According to AM05, bcc potassium (pressurized to 3 GPa) has a density of states within about 0.2 eV of the Fermi energy of 0.679 states/eV per atom, a ⟨v<sub>F</sub>⟩ of 8.008 10⁵ m/s, a Drude plasma energy ħω_p averaged over directions of 4.716 eV and a ⟨ρλ⟩ (orientational average) of 17.35 10⁻¹⁶ Ω m². Experiment gives K (Im-3m) at ambient pressure a plasma energy of 3.84 eV (300 K, extrapolated from infrared, Drude fit from infrared).
At the LAK level, titanium dioxide (Pbcn) (lattice fixed to that of SnO<sub>2</sub>) shows a theoretical E<sub>g</sub> of 2.60 eV. Experiment gives unstrained TiO2 (phase not stated) a band gap of 3.03 eV (0 K, direct).
At the LDA level, rhombohedral Sb (R-3m) (+2.25% biaxial strain in the (0001) plane) shows an energy difference ΔE with respect to the unstrained lattice of 8.587 meV per atom and an average in-plane stress (σ<sub>xx</sub> + σ<sub>yy</sub>)/2 (tensile > 0) of 2.268 GPa.
At the GW (G₀W₀@PBE) level, Al<sub>2</sub>InGaO<sub>6</sub> (R3) (pressurized to 6 GPa) shows a theoretical lowest direct bandgap of 5.653 eV.
According to PBE, LiMg2Zn (Fm-3m) has an atomic volume of 18.2 Å3/atom.
At the PBE level, Cr3NiO6 (R3) (on the lattice of Ti3NiO6) shows a maximum atom-resolved spin moment of 2.735 Bohr magnetons.
According to LDA, Pb<sub>3</sub>STe<sub>2</sub> (I4/mmm) (under biaxial strain of +1.6% in the (001) plane, other dimensions fixed) (remark: doubtful) has a hole conductivity effective mass (directional harmonic mean) of 0.130 m0.
According to PBEsol, VSiCSn (P3m1) has a density of states within about 0.2 eV of the Fermi energy of 0.577 states/eV per atom, a ⟨v<sub>F</sub>⟩ of 2.366 10⁵ m/s, a spin polarization near the Fermi level of 35.49 % and a maximum atom-resolved spin moment of 2.171 Bohr magnetons.